{"formula": "LaAs2", "sg": "Cc", "case": "As 3d5/2 core level", "xc": "HSE06", "binding energy from the valence band top [eV]": 39.76}
{"formula": "wurtz-stannite Cu₂HgSiS₄", "case": "Si 2p3/2 core level", "xc": "HSE06", "binding energy from the valence band top [eV]": 100.50}